Ni2SbTe2 (P6_3/mmc) | DFT-LDA | near-Fermi-level density of states (DOS, window half-width ≈ 0.2 eV): 0.522 states/eV per atom